Within HSE06, Ga on Si's site near the interface of amorphous SiO2 on amorphous InGaZnO4 (5.7 Å into the amorphous SiO2 from interface 1, at a site bonded to 4 O) (remark: one site in one model; involves a charge at which the stack's own anions bond to each other; this method missed its lab check; includes rebonding) is found to have a 1D configuration coordinate offset ΔQ, charge states +1/0 of 7.0 amu^½ Å. Within optB86b-vdW on r²SCAN geometries, Sn on Ta's site in TaB2 [P6/mmm] (remark: not checked against measurements) is found to have a Sn impurity formation energy, referenced to bulk Sn and bulk Ta of 6.60 eV. An ordered monolayer of the thiol C12H23F3S (R-SH → RS* + H*, R = 12,12,12-trifluorododecyl, H* on a surface anion) on bare (1̄11) surface of the monoclinic polymorph of ZrO₂ (2.25 molecules/nm², 1 per cell) was studied in rev-vdW-DF2 (remark: not checked against measurements), where its monolayer formation energy per molecule from the uncoated substrate and the vapor (negative values favorable) equals -2.43 eV and its reaction energy per unit area relative to the uncoated surface and gas-phase molecules (negative = favorable) equals -5.5 eV/nm². Within rev-vdW-DF2 on r²SCAN+rVV10 geometries, a single Si atom on a freestanding 1H-WS₂ monolayer with one S vacancy in the top surface (final site for approach from above) is found to have a total m_spin of 2 μ_B. Within r2SCAN, pentamolybdenum trisilicide (Mo₅Si₃) [I4/mcm] (W₅Si₃-type phase, stretched in the [001] direction under uniaxial stress conditions) (remark: this method missed its lab check; in r2SCAN an instability sets in before the peak) is found to have an ideal strength in tension (first peak of the true stress vs. strain curve) of 29.6 GPa and an ideal strength normalized by Young's modulus of 0.084. A C atom (bonded to 3 H and Ga; one of 3 alike) of intact adsorbed GaMe3 on a-Si₂N₂O with 1.7 NH₂/nm², 3.4 OH/nm² and 3.4 NH/nm² (coverage = 0.85/nm2) was studied in PBEsol ΔSCF on r²SCAN+rVV10 geometries (remark: not checked against measurements; one small patch, and a learned potential made the glass; the surface is metastable, as it has a lower form), where its C 1s core-level shift relative to C bonded to 3 H and Ga in gas-phase GaMe3 equals -1.43 eV. Within RPBE//rev-vdW-DF2, the decomposition of adsorbed HCN to adsorbed CH and adsorbed N on silicon-terminated NbSi₂(101̄2) with 3.9 preadsorbed silicon atoms per square nanometer (1.53 nm² of surface per periodic cell) (remark: the search may have missed a lower arrangement of the layer; the clean surface was searched harder than the layer) is found to have a change in apparent activation energy relative to the clean surface, both measured from the gas phase of 0.81 eV. Within vdW-DF2, Hf(NEtMe)4 adsorbed on bare Ta(110) (coverage 0.81 × 10¹⁴ cm⁻², molecular state) (remark: the same calculation in r2SCAN+rVV10 missed its lab check) is found to have an adsorption energy E_ads (negative = exothermic) of -1.42 eV. Within PW6B95-D3(BJ)//ωB97X-D3(BJ), the gas-phase conversion of MoI₄ to Mo(SiCl₃)I₃ via silylation by SiHCl₃ with release of HI (remark: not checked against measurements) is found to have a molar reaction enthalpy ΔrH at T = 298 K of 86.2 kJ mol⁻¹. Bi on As's site in monoclinic As2Se3 [P21/c] (on the 4e site with 3 Se neighbours at a mean 2.43 Å) was studied in HSE06, where its single stable charge state of the dopant equals 0.00 e. Sc/W co-substituted ZrO₂ (monoclinic, P21/c) with cation fractions of 12.5% and 6.25%, respectively (fully relaxed, single Zr₂₆Sc₄W₂O₆₄ SQS) was studied in PBEsol, where its ⟨ε^S⟩, static relative permittivity equals 21.6, its lowest principal clamped static permittivity ε^S equals 17.4, its intermediate principal static κ at fixed strain equals 22.5 and its largest eigenvalue of the static dielectric tensor at fixed strain equals 24.9. near-interfacial V_O defect with one N atom added, a-HfO₂ on a-SiO₂, model #2 (distance from interface 1 into the amorphous HfO₂: 1.0 Å) was studied in TASK (remark: one site in one model; a metastable level in HSE06; the same calculation in HSE06 missed its lab check), where its Fermi level above the amorphous HfO₂ VBM at which charge states +2 and +1 have equal formation energy equals 1.89 eV and its Fermi level above the amorphous HfO₂ VBM at which charge states +1 and 0 have equal formation energy equals 0.60 eV. SiClF* → SiF* + Cl* on Co/Si-terminated CoSi₂(110) was studied in r²SCAN+rVV10//rev-vdW-DF2 (remark: the same calculation in rev-vdW-DF2 missed its lab check), where its activation energy (Ea) relative to the adsorbed reactant state equals 0.33 eV. a 6-atom Au nanocluster on the (101) face of α-cristobalite SiO₂ carrying 2.4 Me3SiO groups/nm² and 2.4 OH groups/nm² (lowest-energy geometry found, no chemical reaction with the support) was studied in HSE06+D3(BJ)//r²SCAN+rVV10 (remark: the same calculation in r2SCAN+rVV10 missed its lab check; may include a change of the surface itself; an atom lies within the surface; includes the cost of raising sunken adatoms to the surface), where its energy gain per atom on clustering of isolated adatoms (positive if clustering is favorable) equals 1.65 eV. Within harmonic transition-state theory on RPBE//rev-vdW-DF2, the surface step cyclo-CH₂CH₂CH₂CH₂CH₂CH₂CHCH* → cyclo-CH₂CH₂CH₂CHCH₂CH₂CHCH* + H* on θ-CuAl₂(101) (Al/Cu termination) is found to have a log₁₀(k_−1/s⁻¹), reverse step, per site with θ = 1 for each reacting adsorbate, T = 300 °C of 0.9 and a log10 γ at 300 °C, γ = reaction probability per gas-surface collision of -20.9. The reaction Si-O + HCl → Si-Cl + H-O of one molecule with one Si-O bond in a-Si₄O₅N₂ (representative scissile bond of 1.62 Å, attacked Si center bearing 3 O and 1 N, departing O 2-fold coordinated by Si with a bond angle of 124°) was studied in rev-vdW-DF2 on r²SCAN+rVV10 geometries (remark: not checked against measurements; a learned potential made the glass), where its E(pre-reaction complex) − E(empty glass) − E(free molecule) equals -0.01 eV.